{"formula": "Hf2SnO6", "sg": "P-3m1", "xc": "GGA-PBE", "ρ [g/cm3]": 9.540, "average distance from each atom to its closest neighbor [angstrom]": 2.195, "a-axis lattice constant [angstrom]": 3.566, "lattice constant c [angstrom]": 9.038, "Sn-site bond length averaged over the 8 nearest neighbours [angstrom]": 2.226}
{"formula": "Li4TlCrO4", "sg": "Fmm2", "xc": "PBE+U", "E_f [eV atom⁻¹]": -1.80}
{"formula": "Al3PAsSb", "sg": "Cm", "xc": "GGA-PBE", "bulk elastic modulus [GPa]": 65}
{"formula": "InGa2Al2Sb5", "sg": "Imm2", "case": "at 4 GPa", "xc": "PBE+D3(BJ)", "cell volume per atom [Å³ per atom]": 28.3}
{"formula": "BiSc2AlO6", "sg": "R3", "xc": "GGA-PBE", "cell volume per atom [Å³ per atom]": 12.2}
{"formula": "Al3InP4", "sg": "P-43m", "case": "on the lattice of Al3InAs4", "xc": "HSE", "calculated direct gap E_g,dir [eV]": 2.250}
{"formula": "Pb5C4Ge", "sg": "R3m", "xc": "rev-vdW-DF2", "cell volume per atom [Å³ per atom]": 21.4}
{"formula": "CuF2", "sg": "P42/mnm", "experiment": "CuF2 (P21/c): density 4.85 g/cm³", "xc": "GGA-PBEsol", "a-axis lattice constant [angstrom]": 4.673, "lattice constant c [angstrom]": 3.111, "ρ [g/cm3]": 4.964, "average distance from each atom to its closest neighbor [angstrom]": 2.013}